Simulation summary

r2SCAN+U gives monoclinic CuF4Na2 (P21/c, #14) an average Na Bader charge of 0.90 e, an average Cu Bader charge of 1.40 e and an average F Bader charge of -0.80 e.

r²SCAN predicts that trigonal Ga5La3O14Pd (P321, #150) has an average La Bader charge of 2.24 e, an average Pd Bader charge of 1.52 e, an average Ga Bader charge of 1.92 e and an average O Bader charge of -1.27 e.

r²SCAN predicts that orthorhombic BeH4KRb (Cmcm, #63) has an average Rb Bader charge of 0.82 e, an average K Bader charge of 0.83 e, an average Be Bader charge of 1.61 e and an average H Bader charge of -0.81 e.

r²SCAN predicts that orthorhombic CsH3MgN2 (Pnma, #62) has an average Cs Bader charge of 0.80 e, an average Mg Bader charge of 1.69 e, an average N Bader charge of -1.64 e and an average H Bader charge of 0.27 e.

r²SCAN predicts that orthorhombic C4Ho4Ni13 (Cmmm, #65) has an average Ho Bader charge of 1.62 e, an average Ni Bader charge of -0.20 e and an average C Bader charge of -0.98 e.

r2SCAN+rVV10 predicts that orthorhombic NbRhSe4 (Pmn21, #31) has an average Rh Bader charge of 0.19 e, an average Nb Bader charge of 1.71 e and an average Se Bader charge of -0.48 e.

r²SCAN gives tetragonal Ag2AuLa5 (I4/mcm, #140) an average La Bader charge of 0.98 e, an average Ag Bader charge of -1.39 e and an average Au Bader charge of -2.13 e.

r²SCAN predicts that monoclinic BaGe3O10Sc2 (P21/m, #11) has an average Ba Bader charge of 1.66 e, an average Sc Bader charge of 2.16 e, an average Ge Bader charge of 2.47 e and an average O Bader charge of -1.34 e.

r²SCAN predicts that tetragonal Al3MgY2Zn4 (P-4m2, #115) has an average Y Bader charge of 1.62 e, an average Mg Bader charge of 1.49 e, an average Zn Bader charge of -1.59 e and an average Al Bader charge of 0.55 e.

r²SCAN gives Nb (P63/mmc) an average Nb Bader charge of 0.00 e.

r²SCAN gives tetragonal PdPtSi2Sr (I-4m2, #119) an average Sr Bader charge of 1.40 e, an average Pd Bader charge of -0.69 e, an average Pt Bader charge of -1.33 e and an average Si Bader charge of 0.31 e.

r²SCAN gives cubic F6Fr3Rh (Fm-3m, #225) an average Fr Bader charge of 0.94 e, an average Rh Bader charge of 1.65 e and an average F Bader charge of -0.74 e.